CaAlB₃O₇ in Pc; r²SCAN; density: 3.23 g/cm³; energy above competing phases: 90 meV/atom; cohesive energy: 6.54 eV/atom [measured: CaAlB3O7 (johachidolite, Cmme): density = 3.44 g/cm³]
V₂Te₂O₇F₂ in P-1; r2SCAN+U+rVV10; formation energy: -1.99 eV/atom
Si₂OS₃ in C2; r2SCAN+D4; computed band gap: 3.75 eV
TaMo in Pm-3m, wavelength: 633, thickness: 10; r²SCAN; yellowness b*: 2; chroma C*: 3; share of sunlight that a flat surface absorbs: 34 %; transmittance of daylight through a film 10 nm thick: 27 %; width of the hyperbolic range of photon energy: 0.00 eV; contrast of the reflectance between polarisations at 633 nm: 0 points
Cd₂ZnSe₂S in Cmc2₁; DD-RSH-CAM with spin-orbit coupling; computed excess of the least direct gap over the band gap by DD-RSH-CAM: 0.00 eV
CuSeS in P213; r²SCAN; formation energy: -0.14 eV/atom
GdFe3O6 in Pnma; r²SCAN; formation energy: -2.16 eV/atom
ZnGa₂ZrN₄ in I-42m; r²SCAN; formation energy: -0.79 eV/atom
Hf3Ta2C5 in Immm; r²SCAN; magnetic moment: 0.00 μB/atom
HfTaMoTc in F-43m; r²SCAN; magnetic moment: 0.00 μB/atom
Y4AsTe3 in Pm-3m; r2SCAN+rVV10; density: 6.07 g/cm³; energy above competing phases: 83 meV/atom; cohesive energy: 5.08 eV/atom; states at Fermi level: 0.47 per eV per atom
CrTaO4 in Cmmm; r2SCAN+U; highest zone-centre line's slope with pressure: 4.71 cm⁻¹ per GPa; highest zone-centre line's Grüneisen parameter: 1.32; highest Raman-active line's slope with pressure: 4.71 cm⁻¹ per GPa; least Grüneisen parameter of a zone-centre line above 50 cm⁻¹: -4.78; bulk modulus under hydrostatic pressure: 232 GPa; highest vibration at Γ, without the longitudinal shift: 831 cm⁻¹
Ca₂InO(OH)₃ in R3m, gap: HSE06, wavelength: 589, thickness: 500; r2SCAN with independent particles and HSE06's gap; spread of the onset of absorption between polarisations: 1.86 eV; absorption coefficient at 589 nm: 17.82 per μm; limiting solar efficiency of a film 500 nm thick: 14.2 %; electronic permittivity by independent particles: 4.70
Hg₂MoO₄ in P2/c; HSE06; computed band gap: 2.62 eV
Ba2CuTeO6 in Cmc21, temperature: 300; Boltzmann equation in the hybrid HSE06 (remark: without scattering by spins); mean lattice thermal conductivity in HSE06 at 300 K: 1.87 W/(m K); lattice thermal conductivity in its worst direction at 300 K by the Boltzmann equation in HSE06: 1.46 W/(m K); ratio of the best direction's lattice thermal conductivity to the worst's at 300 K by the Boltzmann equation in HSE06: 1.57
WRuB₄ in P-6m2; r²SCAN; spin polarisation of the current, negative for the minority spin: 0.00 %; lowest plasma frequency of any direction: 3.68 eV; highest plasma frequency of any direction: 7.14 eV; resistivity times mean free path: 10.7 10⁻¹⁶ Ω m²; resistivity times mean free path, along the best axis: 6.0 10⁻¹⁶ Ω m²; resistivity times mean free path, along the worst axis: 17.4 10⁻¹⁶ Ω m²
Hg3V2O6 in P-1; an optimally tuned hybrid (PBE-based, with a spin-orbit correction); computed excess of the least direct gap over the band gap, by the optimally tuned hybrid: 0.50 eV
NbMo₂Tc₃(10-13) surface in P-3m1; r2SCAN+rVV10; work function: 4.40 eV
Cs₂K₃O in Immm; PBEsol; density: 1.89 g/cm³; energy above competing phases: 75 meV/atom; states at Fermi level: 0.52 per eV per atom
TaWO2F4 in I4/m; r2SCAN+U; volume: 15.8 Å³/atom
CdAl₂SnSb₄ in I-4; r2SCAN+rVV10; volume: 31.6 Å³/atom
Ca₇(CN₂)₃F₈ in C2/m; a fit to the RPA's screening (on r2SCAN's bands); inverse range of the screening: 1.39 Å⁻¹
Na₃SnBi₂ in C2/m; r2SCAN+rVV10; density: 6.07 g/cm³; cohesive energy: 2.33 eV/atom; states at Fermi level: 0.217 per eV per atom
Cu(CO)(BF₄) in R3m; r²SCAN; formation energy: -2.05 eV/atom